Simulation summary

YTiₓAl₁₋ₓO₃ (x = 0.25) in Pnma, random-alloy phase by r²SCAN+U -> enthalpy of mixing 14.5 meV/atom, enthalpic interaction parameter 0.386 eV per shared site, total spin moment per atom 0.05 μB per atom, density ρ 5.31 g/cc, excess volume relative to Vegard's law 0.5 %